r2SCAN + Boltzmann transport with a constant mean free path predicts that L21 Au₂ScAl (r2SCAN structure) (remark: not checked against measurements) has a transverse orbital magnetoresistance Δρ/ρ at Bλ = 100 T nm (averaged over three axes) of 1.3 %, a transverse orbital magnetoresistance Δρ/ρ at Bλ = 1000 T nm (averaged over three axes) of 40 %, a longitudinal Lorentz-force magnetoresistance Δρ/ρ0 (three-axis mean, B × mean free path = 100 T nm) of 0.83 % and a longitudinal Lorentz-force magnetoresistance Δρ/ρ0 (three-axis mean, B × mean free path = 1000 T nm) of 10 %.

HSE06 on r2SCAN geometries predicts that Co on Ge's site at the 30° Shockley partial in Ge (Fd-3m) (Burgers vector 1/6⟨112⟩, line along ⟨110⟩, glide plane (111), core structure: glide set, with its core atoms paired along the line, one defect per 16.1 Å of line) (remark: the same calculation in r2SCAN missed its lab check in Si; an electronic state is unsure) has a dislocation binding energy with the Fermi level at the middle of the band gap, positive if attractive, defect charge -2 in the bulk and -1 at the dislocation core of 0.68 eV and a defect–dislocation interaction energy at defect charge q = -1, with attraction counted as positive of 0.81 eV.

LAK on r2SCAN geometries gives InGaZnO4 (R3m) with Ti on 11.1% of the In sites (1.4×10²¹ cm⁻³) (crystal with Ga and Zn in separate layers, periodic array of neutral dopants, at the undoped r2SCAN lattice, no spin-orbit coupling) (remark: not checked against measurements; its carriers are neither clearly free nor bound) a Ti character of the CBM of 1.6 % and a conduction band edge spin splitting (minority minus majority) of 0.016 eV.

r2SCAN on HSE06 geometries predicts that a nitrogen interstitial defect in beta-gallia (charge +1, spin 1, about Cs symmetry, nucleus: O with 3 Ga at 1.84 to 1.92 Å, 2.69 Å from the atom with the most spin, mean of 2 alike) (remark: in a test radical the isotropic part was over 25% off the all-electron value) has an isotropic ¹⁷O HFCC of -10.6 MHz and a ¹⁷O anisotropic HFCC A_aniso (A∥ = A_iso + 2A_aniso) of -2.60 MHz.

PBEsol on rescaled r2SCAN geometries gives a free-standing 1.05 nm diameter [100] nanowire of nickel disilicide (Fm-3m, No. 225) (36 atoms per repeat, as Ni12Si24) a density of states at the Fermi level of 0.300 states/(eV atom).

rev-vdW-DF2 with spin-orbit coupling gives antiparallel bilayer PtS₂ with AbC AcB stacking (at +4% biaxial strain, sites lettered from the bottom, anions in capitals) (remark: not checked against measurements) a V_top − V_bottom (mean electrostatic potential at each layer's atoms) of 94.2 mV.

ωB97M-V//r2SCAN+rVV10 predicts that the reaction Al* + F* + HNMe2(g) → Al(NMe2)* + HF(g) at a top Al atom (originally bonded to 3 O and 3 F) on fluorinated alpha-Al₂O₃(0001), 15.3 F/nm² (1.37 nm² cell) (remark: not checked against measurements) has a reaction energy of the ligand's uptake of 1.87 eV.

r2SCAN gives a Zn atom (neighbours O at 1.91, 1.96 and 1.99 Å; nearest metal Zn at 2.83 Å; 1.89 Å from the defect) at an O vacancy (charge +1; the missing O was bonded to 1 Ga and 2 Zn; nearest metals Ga at 1.7 Å, Zn at 1.9 Å, Zn at 2.3 Å, Zn at 3.3 Å and Zn at 3.6 Å) in amorphous gallium zinc oxide with an atomic Ga:Zn ratio of 1:5 (remark: a learned potential made the glass; the structure isn't a minimum in HSE06; this form is never the stable one in HSE06) a site-projected s spin magnetisation (PAW sphere) of 0.013 electrons, a p component of the local spin magnetization in the PAW sphere of 0.024 electrons and an atomic d spin population ρd within the PAW radius of 0.012 electrons.

r2SCAN gives an O atom (bonded to 2 In and 1 Ga; 3.16 Å from the defect) at an O vacancy (charge +2; the missing O was bonded to 1 In and 2 Ga; nearest metals In at 1.9 Å, Ga at 2.0 Å, Ga at 2.1 Å, In at 3.3 Å and In at 3.4 Å) in amorphous indium gallium oxide with an atomic In:Ga ratio of 1:2 (remark: not checked against measurements; a learned potential made the glass; includes a lasting rearrangement of the glass; without the cell's charged background, about 0.2 eV higher per unit of positive charge; with the core hole its sign may differ) an initial-state contribution to the O 1s binding energy shift from the average over O atoms in the defect-free film of -0.12 eV and an O 1s binding energy shift without final-state effects, relative to the same atom in the absence of the defect of 0.25 eV.

transition-state theory on r2SCAN+rVV10 predicts that the reaction SiH2Cl2(g) → SiH2Cl* + Cl* (dissociative adsorption) at two bonded surface atoms (bare Ge and bare Ge) on H/Si(110) surface, H-covered everywhere but the reaction site (1.25 nm² cell) (remark: this method missed its lab check on barriers) has a log10 of the reaction rate per free site in s⁻¹ from the gas at 1 Torr and 400 °C of 0.5, a log10 of the reaction rate per free site in s⁻¹ from the gas at 1 Torr and 600 °C of 0.7, a log10 of the reaction rate per free site in s⁻¹ from the gas at 1 Torr and 800 °C of 0.8, a log10 of the reaction rate per free site in s⁻¹ from the gas at 1 Torr and 1000 °C of 1.0, a log10 k_ads→TS (k in s⁻¹) at 400 °C of 8.9 and a log10 k_ads→TS (k in s⁻¹) at 600 °C of 9.5.

r2SCAN + a Boltzmann size-effect model predicts that ZrGa2-type Al₂Ti ((111) top surface, current along [10-1], single crystal with fully diffuse surfaces, with the a axis shorter than b) (remark: not checked against measurements; its bulk resistivity comes from a calculation that missed its lab check) has a thin-film resistivity at 295 K and 5 nm thickness of 38.8 μΩ·cm, a thin-film resistivity at 295 K and 10 nm thickness of 28.2 μΩ·cm and a thin-film resistivity at 295 K and 20 nm thickness of 22.4 μΩ·cm.

scalar-relativistic MP2 predicts that an isolated pair of neutral Al and V atoms (lowest electronic state found, spin-unrestricted) (remark: unlike r2SCAN's) has a net number of unpaired spins at a separation of 0.8 Å of 2, a net number of unpaired spins at a separation of 1 Å of 4, a net number of unpaired spins at a separation of 1.5 Å of 0.00, a net number of unpaired spins at a separation of 1.6 Å of 6, a net number of unpaired spins at a separation of 1.8 Å of 2 and a net number of unpaired spins at a separation of 2.2 Å of 4.

spin-polarized r2SCAN+rVV10 on geometries relaxed without spin predicts that a shorted capacitor of wurtzite GaN (0001) between O-ended RuO2(101) electrodes (8 cation planes thick, rutile RuO2 strained to fit the film, single domain) (remark: the same calculation in r2SCAN+rVV10 missed its lab check; the electrode is strained by up to 5.2%; an electrode reconstructed; an interface reacted; includes any change in the interface's bonding) has a switching-induced shift of the electron injection barrier (P away from minus toward the electrode) of 0.82 eV.

B3LYP-D4/C-PCM gives the first intermediate in the aqueous cleavage of the Ge-Ge bond of Ge(GeH3)(OH)2-GeH3 (a cluster model of germanium) by HF with HCl (3 further explicit waters, etchant at 1 mol/L, its parts already together, associative path; at this point: adduct) a Ge(central)–Ge(leaving) bond length of 2.446 Å, a new Ge–F bond length of 1.872 Å and an angle between the newly formed bond and the leaving-group bond of 100 °.

B2GP-PLYP-D3(BJ)//ωB97X-D3(BJ) gives I⁻ formation from gaseous ScCl₂I by electron-induced ion-pair dissociation, leaving ScCl₂⁺ (remark: not checked against measurements) a thermochemical threshold at 0 K of 8.00 eV.

optB88-vdW//rev-vdW-DF2 predicts that the reaction Mo(N(CH3)2)4* + H* → Mo(N(CH3)2)3* + HN(CH3)2* on Mo(110) precovered with 4.6 H per nm² (1.75 nm² cell) (remark: the same calculation in rev-vdW-DF2 missed its lab check on clean surfaces' barriers) has an activation barrier with respect to the separately adsorbed reactants of 1.29 eV.

binary-encounter-Bethe (BEB) theory on Hartree-Fock orbitals with an ωB97M-V threshold predicts that gaseous Ru(EtCp)Me (name: (ethylcyclopentadienyl)(methyl)ruthenium) (remark: not checked against measurements; Hartree-Fock's electronic state may differ from DFT's) has a Maxwellian EII rate coefficient at kT_e = 2 eV of 1.3e-15 m³/s, a Maxwellian EII rate coefficient at kT_e = 3 eV of 7.5e-15 m³/s, a Maxwellian EII rate coefficient at kT_e = 5 eV of 4e-14 m³/s and a Maxwellian EII rate coefficient at kT_e = 10 eV of 1.8e-13 m³/s.

HISS + transition-state theory with a kT/h prefactor gives a near-interface dangling-bond defect on a Si atom bonded to three O atoms, in SiO₂ on (001) silicon (model 3) (3.6 Å into the amorphous SiO2 from interface 2, total charge 0, reaction: Si• + NH3 → Si-NH2 + H) (remark: one path at one site in one model; the bonds that change differ from those named; the products have a lower arrangement; not checked against measurements) a log10 of the ZPE-corrected reverse rate constant in s⁻¹ at 125 °C of 5.6 and a log10 of the ZPE-corrected reverse rate constant in s⁻¹ at 400 °C of 8.8.

r2SCAN gives ThCr2Si2-type SrPd2Sb2 (I4/mmm) (r2SCAN structure) an average Fermi velocity of 8.36 ×10⁵ m/s.

r2SCAN on HSE06 geometries predicts that a carbon divacancy in 4H-carborundum (4H polytype, charge -1, spin 1/2, on the quasi-cubic site of C and the quasi-cubic site of C, about C1 symmetry, nucleus: Si with 3 C at 1.87 to 1.93 Å, 3.12 Å from the atom with the most spin) has an atomic spin population (Voronoi partitioning) of 0.106 electrons.

ωB97M-V//r2SCAN+rVV10 gives the reaction acetone → C3H6O* (in which the surface's O-Si bond parts) on a-SiO₂ (4.1 OH/nm²) (1.45 nm² cell) (remark: r2SCAN+rVV10 missed its lab check on barriers; one patch of a glass that a learned potential made; the slab has a lower form) an Ea from the adsorbed state of 2.04 eV and a ΔE‡ relative to the separated reactants of 0.90 eV.

RPA@PBEsol//r2SCAN+rVV10 predicts that SiCl4 adsorbed on bare β-Si3N4(10-10) (coverage 0.76 per nm², intact) (remark: not checked against measurements; at best metastable, as a reacted form is lower in r2SCAN+rVV10) has an Ead (negative values indicate attraction to the surface) of -0.61 eV.

B2GP-PLYP-D3(BJ)//ωB97X-D3(BJ) predicts that electron-impact ion-pair dissociation of gas-phase [NbCl₅]2 into NbCl₅⁺ and NbCl₅⁻ (remark: not checked against measurements) has a thermochemical threshold at 0 K of 7.93 eV.

ωB97M-V//ωB97X-D3(BJ) gives the ionizing electron–As(OH)₃ collision producing As(OH)₂ + OH⁺ + 2e in the gas phase (remark: not checked against measurements) a thermochemical threshold at 0 K of 16.87 eV.